Computed values

Within rev-vdW-DF2, a sheet of Hf3Ti2S2Se8 (C2/m) (1 layer) is found to have a calculated smallest direct gap of 0.160 eV.
Within HSE12, a two-dimensional crystal of Bi5SbSe3Te6 (Cm, #8) (2 layers) (remark: doubtful) is found to have a valence band maximum below the vacuum level of 5.73 eV.
A (0001) slab of Rh (rhodium) (about 13 Å thick, with Ru for the outermost Rh) was studied in EV93, where its vacuum work function equals 4.51 eV.
The (010) surface of Sc3GeTe2 (C2/c) (12.0 Å film) was studied in DFT (PBEsol), where its specific surface energy equals 1.42 J/m^2.